Computed values

formula  symmetry  method  result
ZnIn5S8  F-43m  r²SCAN  shortest Zn–S bond length 2.41 Å; shortest In–S bond length 2.50 Å
BaLaAuTeSe2  Cmcm  r²SCAN+rVV10  La quadrupolar coupling constant C_Q (absolute value) 18.3 MHz; highest-frequency La NQR line 3.78 MHz; V_zz at the Te nucleus -24.1 ×10²¹ V/m²; asymmetry parameter of the electric field gradient at Te 0.40; V_zz at the Se nucleus 20.4 ×10²¹ V/m²; asymmetry parameter of the electric field gradient at Se 0.07
RhPd2Sb4  C2/m  r²SCAN  formation energy -0.4 eV/atom
CuTiVS4  Pmma  r²SCAN  shortest Cu–S bond length 2.22 Å; shortest V–S bond length 2.37 Å; shortest Ti–S bond length 2.43 Å
NaSr3NbO6  R-3c  r²SCAN  CBM effective mass 1.70 m₀
Na2LaPaSe4  P2/m  r²SCAN+rVV10  atomic volume 27 Å^3/atom
BaMgAu4Zn2  R-3m  r²SCAN  bulk modulus 62 GPa
YbReO3  Pnma  HSE  theoretical energy gap 1.2 eV
Ta2VCr3  R-3m  r²SCAN  free-carrier plasma frequency 4.49 eV; square root of the mean-square Fermi velocity 4.41 ×10⁵ m/s; interconnect figure of merit ρλ 11.1 ×10⁻¹⁶ Ω m²; lowest free-carrier plasma energy 4.36 eV; max. plasma freq. 4.56 eV; figure of merit ρλ along the optimal transport axis 11.0 ×10⁻¹⁶ Ω m²
Na3IrO4  Cmmm  HSE  size of the largest magnetic moment inside any iridium atomic sphere 0.82 μB; size of the largest magnetic moment inside any oxygen atomic sphere 0.33 μB
RbRaNbS4  P21/m  r²SCAN+rVV10  hull distance 0.0 meV atom⁻¹; cohesive energy (E_coh) 4.73 eV/atom; density 4.02 g/cm³; SOC-corrected formation energy -1.649 eV/atom
La2RhAgIn  P21/m  r²SCAN  number of 5d electrons per lanthanum atom in filled states 2.1; normalized first moment of the occupied La 5d projected density of states about E_F -2.05 eV; number of 4f electrons per lanthanum atom in filled states 0.2; normalized first moment of the occupied La 4f projected density of states about E_F -1.81 eV; number of 4d electrons per rhodium atom in filled states 8.3; normalized first moment of the occupied Rh 4d projected density of states about E_F -2.57 eV
Ba2InTeO6  Fm-3m  r²SCAN  bulk modulus 137 GPa
Pr2H4S  R-3m  r²SCAN  shortest Pr–H bond length 2.29 Å; shortest Pr–S bond length 2.98 Å
C24H48N2O2  P-1  HSE  theoretical energy gap 6.0 eV
BaYPuO6  P-31c  HSE  theoretical direct gap E_g^dir 3.27 eV